{"formula": "CoGe", "sg": "Pnma, no. 62", "case": "(001)-oriented surface, 9.1 Å thick", "xc": "GGA-PBEsol", "work function [eV]": 4.58}
{"formula": "Ni4ZnAl3", "sg": "P4/mmm, no. 123", "case": "(110)-oriented surface, 4.0 Å thick", "xc": "AM05", "work function [eV]": 4.39}
{"formula": "MgLa2Al", "sg": "P4/mmm, no. 123", "case": "(110)-oriented surface, 8.0 Å thick", "xc": "GGA-PBEsol", "remark": "doubtful: the cells may differ in a second way, such as a distortion that only some of them made, so their differences needn't come from the stated change", "work function [eV]": 3.31}
{"formula": "LaNiRuGe2", "sg": "I-4m2, no. 119", "case": "(100)-oriented surface, 8.1 Å thick", "xc": "r²SCAN", "remark": "doubtful: the cells may differ in a second way, such as a distortion that only some of them made, so their differences needn't come from the stated change", "work function [eV]": 4.01}